DFT results

Calculations on cubic Y$_4$Bi$_3$Sb (space group Pm$\bar{3}$m, no. 221) (+3% shear strain between [110] and [001]) with r2SCAN (remark: doubtful) yield an energy relative to the unstrained cell of 1.453 meV/atom.
With PBEsol, we obtain for a nanosheet of CuO (cupric oxide) (+2.4% uniaxial strain in its plane, at right angles to a shortest lattice vector) (remark: doubtful) an energy relative to the unstrained cell of 3.827 meV/atom.
Calculations on Nb2CN (space group P4/mmm) (+1% biaxial strain in the (001) plane) with PBEsol (remark: doubtful) yield an energy relative to the unstrained cell of 4.445 meV/atom.
Calculations on trigonal Ta$_3$NbS$_7$Se (space group P3m1, no. 156) (+1.5% biaxial strain in the (0001) plane) with PBE+D3(BJ) yield an energy relative to the unstrained cell of 6.197 meV/atom and a mean in-plane stress, positive in tension of 3.551 GPa.
With rigid-ion Morse (force field), we obtain for tetragonal Sr$_2$ZrSnO$_6$ (space group P4/m, no. 83) (+2% biaxial strain in the (001) plane) an energy relative to the unstrained cell of 9.920 meV/atom and a mean in-plane stress, positive in tension of 5.577 GPa.
Calculations on cubic perovskite potassium tantalate (+1.6% biaxial strain in the (001) plane) with PBEsol yield an energy relative to the unstrained cell of 9.316 meV/atom and a mean in-plane stress, positive in tension of 7.381 GPa.
With r2SCAN, we obtain for hexagonal InCuGa$_2$O$_4$ (space group P$\bar{6}$m2, no. 187) (+3.38% shear strain between [0001] and [11-20]) an energy relative to the unstrained cell of 1.732 meV/atom and a shear stress of 1.368 GPa.
Calculations on CaF2 (space group Pmc21) (+1.12% shear strain between [100] and [010]) with PET-OMAD-S (machine-learned potential) yield an energy relative to the unstrained cell of 0.116 meV/atom and a shear stress of 0.230 GPa.